Calculated properties

Calculations on IrScLiSb (F-43m, no. 216) with PBE0 yield a calculated largest spacing between adjacent energy levels near the Fermi level of 2.192 eV and a calculated electronic gap between occupied and empty levels of 2.192 eV.